Calculated properties

Ti2CrCoPt2Al2 in No. 115 / DFT (r2SCAN) / Ti-projected spin moment magnitude from a calculation with spin-orbit coupling: 0.17 μ_B / Cr-projected spin moment magnitude from a calculation with spin-orbit coupling: 0.96 μ_B / Co-projected spin moment magnitude from a calculation with spin-orbit coupling: 1.59 μ_B / net spin magnetic moment including spin–orbit interaction: 0.99 μB per formula unit
YWO4Br in No. 2 / DFT (r2SCAN) / electron band mass: 1.70 m0